First-principles data

formula  space group  system  lab value  theory  theoretical band gap [eV]
hexagonal PbSn2Si  P-6m2  -1% [0001] uniaxial strain  -  HSE06  0.0
tetragonal Al2GaSb3  I-4m2  at 1 gigapascals  -  GW (G₀W₀@r2SCAN)  1.6
trigonal ZnMg2O3  P3m1  at 3 gigapascals  -  N12-SX  4.0
monoclinic Al4GaInPd4  C2/m  at 3 gigapascals  -  HSE06  0.0
rhombohedral Zn3Mg2O5  R-3m  -  Zn0.6Mg0.4O (alloy, wurtzite, P63mc): optical gap 4.35 eV (film, 298 K, direct-gap plot, excitonic edge, barrier layer, optical transmittance)  HSE06  3.9
trigonal LaAg2As2  P-3m1  constrained to the Mg2LaAs2 lattice  -  HSE06  0.0
monoclinic Bi3AuO6  P2/m  -  -  LAK  1.6
orthorhombic CsBrF2  Pnnm  +1% isotropic strain within the (010) plane  -  DD-r2SCANH  8.0
AgSn2Te3  Immm  +3% uniaxial strain along [010], other dimensions held  -  HSE03  0.0
trigonal PdNiReSe6  P312  constrained to the MnNiPdSe6 lattice  -  rev-vdW-DF2  0.0
cubic AlCa3N  Pm-3m  constrained to the Ca3GaN lattice  -  HSE06  0.0
trigonal VTiTaN3  P3  -  -  SCAN+rVV10  0.0